DFT results

At the r2SCAN-D4//ωB97X-D3(BJ) level, the gas-phase dissociation SiMe2I → SiMeI + CH3 (remark: not checked against measurements) shows a bond dissociation energy at 0 K of 2.50 eV.
According to r2SCAN+rVV10, an F atom (in F3Si; bonded to Si, and to Al of the surface) of reacted SiF4 (split into F3Si (on Al, F and O) and F (on Al)) on amorphous Al₂O₃ with 7.2 F atoms/nm² (coverage 0.90 per nm²) (remark: one small patch, and a learned potential made the glass; the surface is metastable, as it has a lower form; other products may be lower) has a bond length F-Si of 1.67 Å, a bond length F-Al (to the surface) of 2.07 Å and a height above the adsorbate-free surface's top heavy atom of -1.4 Å.